Calculated properties

- tetragonal CaIn$_{6}$Sn (space group P4/mmm), neutral In vacancy (V$_\text{In}$) (site 2 of 2), 32-atom simulation cell, with respect to the elemental phases: r2SCAN (remark: doubtful) E$_{form}$ 0.51 eV
- cubic AgSbSn (space group F$\bar{4}$3m), neutral Sb vacancy (V$_\text{Sb}$), 24-site supercell: HSE06 computed energy separation between the highest filled and lowest empty states 0.000 eV
- monoclinic Ge$_{5}$Sn (space group P2$_{1}$/m), (001) facet, H-terminated 10.1 Å slab: HSE06 computed direct band gap 0.581 eV
- tetragonal Cr$_{4}$GaNiS$_{8}$ (space group I$\bar{4}$m2): LDA DOS near E$_{F}$ (about ±0.4 eV) 0.429 states/eV per atom, spin polarization ratio near the Fermi energy 60.87 %, largest local magnetic moment (spin contribution) 2.957 Bohr magnetons
- trigonal Cl$_{6}$KV$_{2}$ (space group P$\bar{3}$1m): LDA DOS near E$_{F}$ (about ±0.4 eV) 0.669 states/eV per atom, spin polarization ratio near the Fermi energy 100 %, largest local magnetic moment (spin contribution) 2.306 Bohr magnetons
- tetragonal O$_{4}$Pb$_{3}$, Pb-site Ti (Ti$_\text{Pb}$) (3-fold site), 1 out of 12: CAM-B3LYP computed largest gap near E$_{F}$ 5.619 eV, computed energy separation between the highest filled and lowest empty states 5.619 eV; vs expt.: undoped O4Pb3 (red lead, P42/mbc): band gap 2.25 eV
- β1-Cu3Al (space group Fm-3m), Ir substituting for Al, 1 in 8: HSE06 substitution energy E$_{sub}$ 1.42 eV
- hexagonal Al$_{5}$Co$_{2}$ (space group P6$_{3}$/mmc), Co-site Fe (Fe$_\text{Co}$) (6-fold site), 1 out of 8: OFR2 (remark: doubtful: it includes the strain energy of another functional's geometry) substitution energy E$_{sub}$ 0.90 eV
- monoclinic Al$_{3}$Pt$_{2}$Sr$_{2}$ (space group C2/m): MACE-MPA-0 (machine-learned potential) (remark: without LO-TO splitting) highest phonon wavenumber at q = 0 (without LO–TO splitting) 293 1/cm
- monoclinic Ca$_{8}$Mg$_{2}$Rh (space group C2/m): r2SCAN ΔE$_{f}$ -0.10 eV atom⁻¹
- monoclinic Se$_{4}$Ta (space group C2/c), neutral Ar interstitial defect (Ar$_\text{i}$), 30-site supercell: r2SCAN DOS near E$_{F}$ (about ±0.4 eV) 0.227 states/eV per atom
- orthorhombic Ir$_{2}$NbSb$_{2}$Y (space group Pmn2$_{1}$), (100) facet, 8.9 Å thick film: rVV10 E$_{vac}$ − E$_{CBM}$ 4.20 eV
- hexagonal AuSiY (space group P$\bar{6}$2m): PBEsol softest optical mode frequency at q = 0 (negative if unstable) 58.58 1/cm
- trigonal Mo$_{3}$S$_{2}$Se$_{6}$Ti (space group P3m1), Mo-site Ta (Ta$_\text{Mo}$) (site 2 of 3), 1 out of 12: r2SCAN+rVV10 DOS near E$_{F}$ (about ±0.4 eV) 0.209 states/eV per atom
- tetragonal Al$_{3}$Co$_{2}$Ru (space group P4/mmm), (110) facet, 8.2 Å thick film: r2SCAN (remark: doubtful: the cells may be in different spin or electronic states, so their differences needn't come from the stated change) γ$_{surf}$ 2.43 J/m^2
- orthorhombic Ge$_{2}$SnZr$_{5}$ (space group Fmmm), Ge-site Al (Al$_\text{Ge}$), 1 out of 8: OFR2 (remark: doubtful: it includes the strain energy of another functional's geometry) substitution energy E$_{sub}$ 1.08 eV
- tetragonal FePd$_{6}$Y (space group P4/mmm), neutral Fe vacancy (V$_\text{Fe}$), 32-atom simulation cell, with respect to the elemental phases: HSE06 (remark: doubtful: it includes the strain energy of another functional's geometry) E$_{form}$ 2.41 eV
- monoclinic Ag$_{5}$AlCu$_{6}$ (space group Cm): PBEsol (remark: doubtful) DOS near E$_{F}$ (about ±0.4 eV) 0.281 states/eV per atom
- Mg3IrAu2 (space group P4/mmm), (110) surface, 11.0 Å film: MS0 workfunction 4.32 eV
- Fe3Co2 (space group P4/mmm): HSE06 DOS near E$_{F}$ (about ±0.2 eV) 0.195 states/eV per atom, spin polarization ratio near the Fermi energy 6.59 %, largest local magnetic moment (spin contribution) 3.288 Bohr magnetons
- trigonal Cd$_{2}$HgSe$_{6}$Zn$_{3}$ (space group P3m1), neutral O interstitial defect (O$_\text{i}$), 36-atom simulation cell, with respect to the elemental phases: HSE06 (remark: doubtful: it includes the strain energy of another functional's geometry) E$_{form}$ 0.01 eV
- tetragonal AlAs$_{4}$GaSiZn (space group I$\bar{4}$): DD-RSH-CAM computed energy gap 1.91 eV
- orthorhombic Au$_{2}$La$_{3}$ (space group Fmmm): r2SCAN Debye temperature (elastic) 152.1 K
- In5P3S3 (space group Pmm2): TM strong optical absorption onset E$_{onset}$ at 10 μm⁻¹ 2.488 eV, R(589 nm) 27.74 %, real part of the complex refractive index at 589 nm 3.201, 589 nm extinction coefficient 0.265, real part of the complex refractive index at 193 nm 1.513, 193 nm extinction coefficient 2.278
- chalcopyrite-type P$_{2}$SnZn, P-site Br (Br$_\text{P}$), x_Br = 5%: HSE06 lattice parameter a 5.698 Å, length of lattice vector c 11.45 Å, mean dopant-site bond length (CN = 4) 2.832 Å, volume change per atom 1.889 %
- rhombohedral Cu$_{4}$Pd$_{3}$ (space group R$\bar{3}$): rSCAN (remark: doubtful) DOS near E$_{F}$ (about ±0.4 eV) 0.452 states/eV per atom
- ZrTiCu (space group P4/nmm), Ag substituting for Ti, 1 in 8: PBEsol DOS near E$_{F}$ (about ±0.4 eV) 0.944 states/eV per atom
- tetragonal AlFe$_{2}$GaNi$_{12}$ (space group I4/mmm): SOGGA11 DOS near E$_{F}$ (about ±0.4 eV) 0.925 states/eV per atom, spin polarization ratio near the Fermi energy -25.47 %, largest local magnetic moment (spin contribution) 2.663 Bohr magnetons
- cubic FeO$_{3}$Sr, Fe-site Ge (Ge$_\text{Fe}$), x_Ge = 12.5%: r2SCAN lattice parameter a 3.829 Å, mean dopant-site bond length (CN = 6) 1.898 Å, volume change per atom 0.183 %
- Sn3Sb2As (space group I4/mmm), neutral Sn-on-As antisite, 30-atom cell: r2SCAN avg. 1NN radial relaxation around the defect (+ outward, − inward) 0.118 Å, displacement d$_{max}$ of the most displaced host atom 0.170 Å
- monoclinic Cu$_{2}$LaMgSi$_{2}$ (space group C2/m), neutral Mg vacancy (V$_\text{Mg}$), 24-atom simulation cell, with respect to the elemental phases: PET-MAD-S 1.6 (machine-learned potential) E$_{form}$ 1.64 eV
- Ca3Tl4Al2 (space group C2/m): LDA DOS near E$_{F}$ (about ±0.4 eV) 0.410 states/eV per atom